Computed values

Task: estimate the GFN1-xTB (tight binding) result for In3PAs2 [Cmc2_1, orthorhombic].
Answer: shear modulus (Hill average) 17.24 GPa, Young's modulus (Hill average) 47.05 GPa, Poisson's ratio (Hill average) 0.364, Vickers hardness (empirical estimate) 2.604 GPa, longitudinal speed of sound in a polycrystal 3.909 km/s and transverse speed of sound in a polycrystal 1.806 km/s

Task: estimate the LDA result for HgPtTi [P4/nmm, tetragonal] (sheared by +2.4% between the [100] and [001] axes).
Answer: density of states within about 0.2 eV of the Fermi level 0.904 states/eV per atom, energy relative to the unstrained cell 2.181 meV/atom and shear stress 1.814 GPa

Task: estimate the r2SCAN result for CV2 [P-3m1, trigonal] (ε_[0001] = +1%, uniaxial).
Answer: calculated band gap 0.0 eV
In the lab, unstrained VC0.5 (alloy, orthorhombic, Pbcn) shows a band gap of 0 eV (a metal, no gap).

Task: estimate the PBEsol result for NiN [F-43m, cubic] (in the unit cell of MnN).
Answer: density of states within about 0.2 eV of the Fermi level 0.846 states/eV per atom, mean Fermi velocity 5.091 10⁵ m/s and largest spin moment on one atom 0.000 μB

Task: estimate the PBEsol result for PtVGe [P2_1/m, monoclinic].
Answer: elastic Debye temperature 353.1 K

Q: What does HSE06 give for Mg2ZrN2 [P-3m1]?
A: The volume is 14 Å³ per atom.

Q: What does SCAN+rVV10 give for Ir3Ru3Ti3CdMg2 [Imm2, orthorhombic]?
A: The energy of formation is -0.6 eV per atom.

Q: What does HSE06 give for Al2Ni5Co [I4/mmm, tetragonal]?
A: The net moment is 0.5 μB per atom.

Q: What does PET-OMAD-S (machine-learned potential) give for TaAlBa2O6 [P4/mmm, tetragonal]?
A: The shear modulus (Hill average) is 110.7 GPa, the Young's modulus (Hill average) is 271.1 GPa, the elastic constant C11 is 326.1 GPa, the elastic constant C12 is 102.7 GPa, the elastic constant C13 is 97.66 GPa and the elastic constant C33 is 242.8 GPa.

Task: estimate the PBEsol result for AlInTe2 [I4/mcm, tetragonal].
Answer: shear modulus (Hill average) 18.75 GPa, Young's modulus (Hill average) 46.29 GPa, Poisson's ratio (Hill average) 0.234, longitudinal speed of sound in a polycrystal 3.078 km/s, transverse speed of sound in a polycrystal 1.813 km/s and elastic Debye temperature 194.9 K

Task: estimate the PBEsol result for SnPb2MgS4 [P2/m, monoclinic] (ε_[100] = -1.2%, uniaxial).
Answer: volume 23 Å³ per atom

Q: What does G0W0+BSE give for YSeCl [F-43m]?
A: The reflectance at 589 nm is 18.82 % and the refractive index at 589 nm is 2.533.

Q: What does r2SCAN give for Cd5Se3Te2 [Imm2, orthorhombic] ((010) in-plane biaxial strain of +0.8%) (remark: without LO-TO splitting)?
A: The top optical phonon is 187 cm⁻¹.

Task: estimate the r2SCAN result for LaHTe2 [P2_1/m, monoclinic] (remark: doubtful).
Answer: hole mass (harmonic mean over directions) 0.739 m_e

Q: What does SevenNet-0 (machine-learned potential) give for Pt5V [Cmmm, orthorhombic]?
A: The energy of formation is -0.3 eV per atom.

Task: estimate the r2SCAN result for LaSeO [Cmce].
Answer: energy of formation -2.8 eV per atom